DFT results

Within r²SCAN+rVV10, Pd1 Te2 Th1 (space group P3m1) is found to have a crystallographic density D_x of 7.63 g/cm³, a ΔE vs. competing phases of 45 meV per atom and a cohesive energy per atom of 5.04 eV atom⁻¹.
Ba2 Hf1 O4 (space group I4/mmm) was studied in r²SCAN+rVV10, where its crystallographic density D_x equals 7.41 g/cm³, its ΔE vs. competing phases equals -9 meV per atom and its cohesive energy per atom equals 6.71 eV atom⁻¹.